DFT results

* (010) orthorhombic BiPd4As3 surface (#44), t_film = 12.0 Å: r2SCAN meta-GGA electron work function 5.09 eV
* Al2GaV5, (100) film, thickness ≈ 9 Å, indexed as {110} in the underlying tetragonal cell, Mg substituted for the outermost Al: DFT-LDA electron work function 4.40 eV